We ran rev-vdW-DF2//r2SCAN+rVV10 on the etch step (*O)3Si(NH2) + HF(g) + H2O(g) → (*O)2SiF(NH2) + *OH + H2O(g) (HF breaking the Si-O back bond, with H2O as the proton's relay) on OH-terminated SiO2(101) (α-cristobalite, single silanols, 4.9 OH nm⁻²) (periodic slab with a lateral area of 1.63 nm²) (remark: not checked against measurements) and found that its energy of co-adsorption of both molecules prior to reaction (exothermic negative) is -1.25 eV, its energy of the separated products relative to the separated reactants is 0.33 eV, its net energy change from separated reactants to separated products at the best site located is -0.37 eV and its reaction energy from separated reactants to adsorbed products is -0.15 eV.